Computed values

[r²SCAN ΔSCF on HSE06 geometries] monoclinic HfO2(001) on amorphous SiO2, O atom (bonded to 3 Hf at 2.04 to 2.13 Å; 2.6 Å from the defect's centre; 4.5 Å into the monoclinic HfO2 from the interface) at interstitial H (charge -1; 4.5 Å into the monoclinic HfO2 from the interface) in a stack (remark: atoms' shifts narrowly missed their lab check; one small model of the interface): O 1s core-level shift relative to the mean binding energy inside the defect-free monoclinic HfO2 = -0.44 eV
[HSE06 (partly with r²SCAN force constants) + T-matrix and Boltzmann transport] rutile germanium dioxide, Sn_{Ge} center, 1e20 neutral defects per cm³ at 300 K, in the relaxation time approximation (remark: the same calculation in r2SCAN missed its lab check): ν at 50% cumulative κ_L = 3.8 THz, mean free path below which phonons carry 50% of the heat = 69 nm
[DFT-HSE06] regular Al-O bond near the a-Al2O3/a-In3GaZn2O8 interface, 0.0 Å into the amorphous Al2O3 from interface 1, total charge 0, reaction: among the atoms of Al-O + HF, a step that breaks Zn-O, Zn-O, O-H, O-Al and Al-O and forms Ga-O, Zn-O, Zn-O, Zn-O, O-H and Al-O (remark: one path at one site in one model; may include a change elsewhere in the stack; not checked against measurements): reaction energy = -0.21 eV
[transition-state theory on optB88-vdW//r²SCAN+rVV10] clean Ru(0001), reaction Ru(acac)2(CO)2 → Ru(acac)2(CO)* + CO* (Ru(acac)2(CO)2 = bis(acetylacetonato)dicarbonylruthenium), at a gas pressure of 10 Pa, in a 1.57 nm² simulation cell (remark: r2SCAN+rVV10 missed its lab check on sticking probabilities; the adsorbed molecule has a nearly broken bond; the product can fall back, so it assumes a further step that takes 1 s): log10(net TOF / s⁻¹) at 150 °C, without competing reactions = 0.7, log10(net TOF / s⁻¹) at 250 °C, without competing reactions = 0.8, log10(net TOF / s⁻¹) at 350 °C, without competing reactions = 0.9, log10(net TOF / s⁻¹) at 450 °C, without competing reactions = 0.9
[B3LYP-D4/C-PCM] first transition state in the aqueous cleavage of the Si-O bond of Si-OH at a corner of the cage Si4O6, whose other corners bear H (a cluster model of SiO2) by F⁻, 3 further explicit waters, etchant at 1 mol/L, associative path; at this point: Si-F forms: distance between the central Si and the leaving O = 1.617 Å, magnitude of the imaginary vibrational frequency = 157 cm-1, silicon–fluorine separation along the forming bond = 2.418 Å, angle between the incoming and leaving groups at the reaction center = 74 degrees
[r²SCAN with semicore states] a-In-Ga-O (cation ratio In:Ga = 1:1), In atom (bonded to 5 O at 2.09 to 2.17 Å), defect-free, melt-quenched sample 1 (remark: such values missed their lab check, which had only other elements; a learned potential made the glass): ¹¹⁵In quadrupolar coupling constant C_Q = 300 MHz
[r²SCAN+rVV10] wurtzite Al0.75Sc0.25N with B on 8.33% of the cation sites, (0001) film at -2% biaxial strain, one quasi-random Al32Sc12B4N48 cell (remark: the same calculation in HSE06 missed its lab check): calculated E_g (counting any defect levels) = 2.8 eV
[transition-state theory on rev-vdW-DF2//r²SCAN+rVV10] clean W(110), reaction HfCp(NMe2)3 → Hf(C5H5)(NMe2)2* + NMe2* (HfCp(NMe2)3 = (cyclopentadienyl)tris(dimethylamido)hafnium) at a full inhibitor layer of ethanethiol (bound by EtSH → C2H5S* + ½ H2; 6.1 per nm²), less one molecule per cell,, at a gas pressure of 10 Pa, in a 1.48 nm² simulation cell (remark: not checked against measurements; from a constrained structure, not a true saddle; the final products' energy is unknown; the inhibitors move aside, over an unknown barrier; with estimated vibrations): log10(net TOF / s⁻¹) at 150 °C, without competing reactions = -43.2, log10(net TOF / s⁻¹) at 250 °C, without competing reactions = -36.3, log10(net TOF / s⁻¹) at 350 °C, without competing reactions = -31.6
[DFT-PBEsol] L21 Ni2ZrGa, r2SCAN-relaxed structure (remark: the lattice has imaginary phonons at 295 K in one or more functionals): specific Sharvin conductance, (001) plane = 0.701 ×10¹⁵ S/m², specific Sharvin conductance, (110) plane = 0.751 ×10¹⁵ S/m², specific Sharvin conductance, (111) plane = 0.808 ×10¹⁵ S/m²
[ωB97M(2)//PBE0-D3(BJ)] gas-phase reaction GaHI2 → GaI2 + H (remark: not checked against measurements): BDE_298 = 305.1 kJ mol⁻¹
[RPBE//rev-vdW-DF2] Al(Me-amd)(CH3) adsorbed on Al-terminated θ-CuAl2(001) precovered with 8.2 N per nm², 1.46 nm² cell, Me-amd: N,N'-dimethylacetamidinate (remark: the same calculation in rev-vdW-DF2 missed its lab check on clean surfaces; the surface itself rearranges; the search may have missed a lower arrangement of the layer; may include a further rebuilding of the surface; it binds differently on the clean surface): ΔE_ads relative to the clean surface (positive = weaker adsorption) = -0.17 eV
[DFT (LDA)] an SnS-type monolayer of SnTe, at +2% biaxial strain, uniform polarization reversal at fixed lattice (remark: not checked against measurements): switching barrier E_b = 0.55 meV per 4-atom cell
[r²SCAN on r²SCAN+rVV10 geometries] clean (-111)-oriented monoclinic HfO2 surface, O atom (bonded to C, and to Hf of the surface; O-C 1.17 Å, O-surface Hf 2.48 Å; one of 2 alike) of intact adsorbed Mo(CO)6, coverage 0.76 × 10¹⁴ cm⁻²: ground-state Bader charge of O = -1.24 e, Bader atomic charge q(O) in the core-hole final state, hole charge counted = -0.76 e, number of electrons gained by the adsorbate on core-hole formation from Bader analysis, which overestimates the charge transfer = 0.15, difference between the highest and lowest initial-state O 1s shifts of like atoms = 0.11 eV
[RPBE//r²SCAN+rVV10] Si(100)-(2×1), with one Cl on each dimer atom, etch step (*Si)SiCl3 → *SiCl + SiCl2(g) (SiCl2 leaving; once the site has reacted with 2 Cl2; Ge in place of one of the site's Si neighbours), 1.18 nm² cell (remark: r2SCAN+rVV10 missed its lab check on desorption; includes the strain of a crowded layer): reaction energy with the separated products as the final state = -0.70 eV, desorption energy of the volatile product = -0.72 eV
[PBEsol (partly with r²SCAN force constants) + T-matrix and Boltzmann transport] carbon [Fd-3m, no. 227], Mo_{C} center, 1×10^20 uncharged defects per cm³, each with 2 unpaired electrons (remark: the same calculation in r2SCAN missed its lab check; leaves out scattering by the defect's spin or reorientation; from a small supercell, whose images affect the defect strongly): mode-averaged phonon-defect scattering rate at 4 THz with only the interatomic force constants (IFCs) perturbed = 0.80 ns⁻¹, mode-averaged phonon-defect scattering rate at 6 THz with only the interatomic force constants (IFCs) perturbed = 4.9 ns⁻¹, mode-averaged phonon-defect scattering rate at 8 THz with only the interatomic force constants (IFCs) perturbed = 25 ns⁻¹, mode-averaged phonon-defect scattering rate at 12 THz with only the interatomic force constants (IFCs) perturbed = 280 ns⁻¹, mode-averaged phonon-defect scattering rate at 16 THz with only the interatomic force constants (IFCs) perturbed = 180 ns⁻¹, mode-averaged phonon-defect scattering rate at 24 THz with only the interatomic force constants (IFCs) perturbed = 110 ns⁻¹
[rev-vdW-DF2//r²SCAN+rVV10] pristine (100) surface of TiN, reaction ZrCl4 → ZrCl3* + Cl*, 1.16 nm² supercell (remark: not checked against measurements): reaction energy from the separated reactants to the adsorbed products = -2.03 eV
[optB88-vdW//rev-vdW-DF2] adsorbed NH2 on the (111) surface of rhodium, surface cell area 1.01 nm² (remark: the surface itself rearranges; at best metastable in rev-vdW-DF2; a forced packing, past saturation; lies above a mixture of thinner and denser layers in rev-vdW-DF2): E_f per adsorbate at 13.9 nm⁻² (average, referenced to NH3(g) and H2(g)) = 0.47 eV
[transition-state theory with Eckart tunneling on r²SCAN-D4//ωB97X-D3(BJ)] the gas-phase silylation Rh(CH2CHCH2)3 + SiH4 → Rh(CH2CHCH2)2(SiH3) + CH3CHCH2 (remark: not checked against measurements; part of the path wasn't followed, so the barrier may be higher): log₁₀[k_∞(100 °C)/(cm³ molec⁻¹ s⁻¹)] = -21.1, log₁₀[k_∞(200 °C)/(cm³ molec⁻¹ s⁻¹)] = -19.5, log₁₀[k_∞(300 °C)/(cm³ molec⁻¹ s⁻¹)] = -18.4, log₁₀[k_∞(400 °C)/(cm³ molec⁻¹ s⁻¹)] = -17.6
[DFT-r2SCAN] α-alumina [R-3c, no. 167], F_{O}-Cl_{O} associate, charge 0, atom: F with 2 Al at 1.75 to 1.88 Å and 2 O at 2.28 Å, part of the defect: ground-state Bader charge of F = -0.95 e
[r²SCAN ΔSCF] amorphous In-Zn oxide (In:Zn = 5:1), O atom (of a hydroxyl; neighbours In at 2.25 Å (which has 6 O), In at 2.25 Å (6 O), In at 2.45 Å (5 O); H at 0.987 Å; 0.99 Å from the defect) at an O vacancy holding two H (charge +2; as one H on metal and a hydroxyl; the missing O was bonded to 3 In; nearest metals In at 2.1 Å, In at 2.1 Å, In at 2.3 Å, In at 3.4 Å and In at 3.6 Å) (remark: a learned potential made the glass; includes a lasting rearrangement of the glass; without the cell's charged background, about 0.2 eV higher per unit of positive charge): O 1s BE shift vs. mean O BE of the defect-free film = 1.23 eV
[optB88-vdW//rev-vdW-DF2] Al(CH3)3 + TaCl5 → Al(CH3)3Cl + TaCl4 reaction with all species adsorbed on Al-terminated Al3Ta(110) (remark: this method puts whole depositions too far uphill; the program warned about an electronic state): ΔE of reaction with adsorbates at infinite separation = -0.70 eV
[scalar-relativistic ωB97M-V] free pair of neutral scandium and strontium atoms, lowest state found, head-on (180° c.m. scattering), c.m. energies (remark: not checked against measurements): closest-approach distance at 1000 eV = 0.561 Å, closest-approach distance at 3000 eV = 0.3857 Å
[DFT (LDA)] monoclinic (P21/c) ZrO2 with Nd on 6.25% of the cation sites and compensating vacancies on 1.56% of the O sites, clamped to the polar phase's (111) plane at 0% biaxial strain, in its own lowest orientation, one quasi-random Zr30Nd2O63 cell (remark: not checked against measurements): short lattice constant of the pseudocubic cell = 4.920 Å, median of the three pseudocubic lattice parameters = 5.038 Å, longest cell edge in the pseudocubic setting = 5.268 Å
[RPBE//rev-vdW-DF2] Hacac adsorbed on Ir(211), Hacac: acetylacetone (enol) (remark: the same calculation in rev-vdW-DF2 missed its lab check): adsorption energy (negative values indicate binding) = -0.80 eV, formation energy referenced to gas-phase CH4, H2O and H2 = 5.32 eV